compound & system & method & remark & quadrupole coupling C_Q of ⁶⁷Zn [MHz] \\
\hline
amorphous InGaZnO4 (cooled at 3 K/ps) & Zn atom (bonded to 4 O at 1.90 to 2.12 Å), defect-free, quenched sample 7 & LAK on r2SCAN geometries & such values missed their lab check; a learned potential made the glass & 23.5 \\